Computed values

Compound & System & Functional & Remark & Effective correlation energy U (charge 0) [eV] \\
\hline
AlN glass (atomic ratio Al:N = 50:50) & Cl in an interstitial position, mean over sites & HSE & this method failed its lab check in oxides; a learned potential made the glass & 0.10 \\